{"formula": "monoclinic RhCu2Zn6", "sg": "C2/m, no. 12", "xc": "r²SCAN", "bulk modulus [GPa]": 129}
{"formula": "monoclinic C10H20N4O6", "sg": "P2_1/c, no. 14", "xc": "r2SCAN+rVV10", "electrons per atom (filled shells, C 2p)": 2.5, "band centre from the valence band top (filled shells, C 2p) [eV]": -5.38, "electrons per atom (filled shells, H 1s)": 0.6, "band centre from the valence band top (filled shells, H 1s) [eV]": -5.68, "electrons per atom (filled shells, O 2p)": 4.6, "band centre from the valence band top (filled shells, O 2p) [eV]": -3.72}
{"formula": "MgHfZnGa", "sg": "Pmmm", "xc": "r²SCAN", "electrons per atom (filled shells, Ga 4p)": 2.9, "band centre from the Fermi level (filled shells, Ga 4p) [eV]": -2.91}
{"formula": "Rb3OF", "sg": "C2/c", "xc": "HSE", "theoretical least direct gap [eV]": 1.54, "theoretical band gap with spin-orbit coupling [eV]": 1.54}